DFT results

scalar-relativistic Hartree-Fock gives an isolated system of one neutral neon atom and one neutral zirconium atom (most stable electronic state found, E = 0 for the dissociated atoms) (remark: not checked against measurements) an interatomic potential energy U(r) at r = 1.1 Å of 46.02 eV, an interatomic potential energy U(r) at r = 1.2 Å of 31.33 eV, an interatomic potential energy U(r) at r = 1.3 Å of 21.20 eV, an interatomic potential energy U(r) at r = 1.4 Å of 14.27 eV, an interatomic potential energy U(r) at r = 1.5 Å of 9.608 eV and an interatomic potential energy U(r) at r = 1.6 Å of 6.520 eV.
scalar-relativistic LDA gives an isolated system of one neutral lithium atom and one neutral nickel atom (most stable electronic state found, E = 0 for the dissociated atoms) (remark: not checked against measurements) an interatomic potential energy U(r) at r = 1.3 Å of 1.205 eV, an interatomic potential energy U(r) at r = 1.4 Å of 0.296 eV, an interatomic potential energy U(r) at r = 1.5 Å of -0.359 eV, an interatomic potential energy U(r) at r = 1.6 Å of -1.091 eV and an interatomic potential energy U(r) at r = 1.8 Å of -1.966 eV.
scalar-relativistic Hartree-Fock gives an isolated pair of neutral W and Re atoms (lowest electronic state found, relative to the separate atoms) (remark: not checked against measurements; lacks spin-orbit coupling, which matters here) an interatomic potential energy U(r) at r = 1.1 Å of 165.7 eV, an interatomic potential energy U(r) at r = 1.2 Å of 100.7 eV, an interatomic potential energy U(r) at r = 1.3 Å of 61.44 eV, an interatomic potential energy U(r) at r = 1.4 Å of 37.72 eV, an interatomic potential energy U(r) at r = 1.5 Å of 23.46 eV and an interatomic potential energy U(r) at r = 1.6 Å of 14.92 eV.
scalar-relativistic ωB97M-V gives an isolated pair of neutral Mo and Hg atoms (lowest electronic state found, relative to the separate atoms) (remark: not checked against measurements) an interatomic potential energy U(r) at r = 1.5 Å of 35.49 eV, an interatomic potential energy U(r) at r = 1.6 Å of 24.66 eV, an interatomic potential energy U(r) at r = 1.8 Å of 11.69 eV, an interatomic potential energy U(r) at r = 2 Å of 5.277 eV, an interatomic potential energy U(r) at r = 2.2 Å of 2.166 eV and an interatomic potential energy U(r) at r = 2.4 Å of 0.719 eV.
scalar-relativistic PBE0 predicts that an isolated pair of neutral Pd and Ag atoms (lowest electronic state found, relative to the separate atoms) (remark: not checked against measurements) has an interatomic potential energy U(r) at r = 0.35 Å of 8483.8 eV, an interatomic potential energy U(r) at r = 0.4 Å of 5819.9 eV, an interatomic potential energy U(r) at r = 0.45 Å of 4170.6 eV, an interatomic potential energy U(r) at r = 0.5 Å of 3089.0 eV, an interatomic potential energy U(r) at r = 0.6 Å of 1762.0 eV and an interatomic potential energy U(r) at r = 0.7 Å of 1006.6 eV.
scalar-relativistic Hartree-Fock predicts that an isolated pair of neutral Mo and Sb atoms (lowest electronic state found, relative to the separate atoms) (remark: not checked against measurements) has an interatomic potential energy U(r) at r = 0.8 Å of 616.2 eV, an interatomic potential energy U(r) at r = 0.9 Å of 386.4 eV, an interatomic potential energy U(r) at r = 1 Å of 253.7 eV, an interatomic potential energy U(r) at r = 1.1 Å of 171.3 eV, an interatomic potential energy U(r) at r = 1.2 Å of 117.2 eV and an interatomic potential energy U(r) at r = 1.3 Å of 81.05 eV.
scalar-relativistic PBE0 predicts that an isolated system of one neutral bromine atom and one neutral zirconium atom (most stable electronic state found, E = 0 for the dissociated atoms) (remark: not checked against measurements) has an interatomic potential energy U(r) at r = 2.2 Å of -3.669 eV.
scalar-relativistic Hartree-Fock gives an isolated pair of neutral C and Ge atoms (lowest electronic state found, relative to the separate atoms) (remark: not checked against measurements) an interatomic potential energy U(r) at r = 1.5 Å of 0.147 eV.
scalar-relativistic ωB97M-V gives an isolated system of one neutral scandium atom and one neutral rhodium atom (most stable electronic state found, E = 0 for the dissociated atoms) (remark: not checked against measurements) an interatomic potential energy U(r) at r = 1.2 Å of 35.50 eV, an interatomic potential energy U(r) at r = 1.3 Å of 19.25 eV, an interatomic potential energy U(r) at r = 1.4 Å of 9.189 eV, an interatomic potential energy U(r) at r = 1.5 Å of 3.117 eV, an interatomic potential energy U(r) at r = 1.6 Å of -0.430 eV and an interatomic potential energy U(r) at r = 1.8 Å of -3.413 eV.
scalar-relativistic LDA predicts that an isolated pair of neutral Nb and Rh atoms (lowest electronic state found, relative to the separate atoms) (remark: not checked against measurements) has an interatomic potential energy U(r) at r = 1.3 Å of 33.84 eV, an interatomic potential energy U(r) at r = 1.4 Å of 16.89 eV, an interatomic potential energy U(r) at r = 1.5 Å of 6.476 eV, an interatomic potential energy U(r) at r = 1.6 Å of 0.210 eV, an interatomic potential energy U(r) at r = 1.8 Å of -5.458 eV and an interatomic potential energy U(r) at r = 2 Å of -6.772 eV.
scalar-relativistic ωB97M-V gives an isolated system of one neutral magnesium atom and one neutral potassium atom (most stable electronic state found, E = 0 for the dissociated atoms) (remark: not checked against measurements) an interatomic potential energy U(r) at r = 2.6 Å of 1.073 eV, an interatomic potential energy U(r) at r = 2.8 Å of 0.628 eV, an interatomic potential energy U(r) at r = 3 Å of 0.338 eV, an interatomic potential energy U(r) at r = 3.25 Å of 0.126 eV and an interatomic potential energy U(r) at r = 3.5 Å of 0.017 eV.
scalar-relativistic PBE0 gives an isolated system of one neutral rubidium atom and one neutral gold atom (most stable electronic state found, E = 0 for the dissociated atoms) (remark: not checked against measurements) an interatomic potential energy U(r) at r = 0.35 Å of 9935.0 eV, an interatomic potential energy U(r) at r = 0.4 Å of 6852.8 eV, an interatomic potential energy U(r) at r = 0.45 Å of 4824.1 eV, an interatomic potential energy U(r) at r = 0.5 Å of 3425.7 eV, an interatomic potential energy U(r) at r = 0.6 Å of 1837.2 eV and an interatomic potential energy U(r) at r = 0.7 Å of 1068.2 eV.